BaMgO₆SrW in F-43m, cubic was studied in r2SCAN, where its enthalpy of formation equals -3.02 eV per atom.

Within HSE06, Cu₂SSe₂Si in Cc, monoclinic is found to have an enthalpy of formation of -0.45 eV per atom.

Within r2SCAN, S₇Sc₃₇Si₃₀ in Cmmm, orthorhombic is found to have an enthalpy of formation of -1.11 eV per atom.

CdI2 in P42/nmc was studied in r2SCAN+rVV10, where its enthalpy of formation equals -0.68 eV per atom. In the lab, CdI2 (CdI2 type, P-3m1) shows a formation enthalpy of -204 kJ/mol.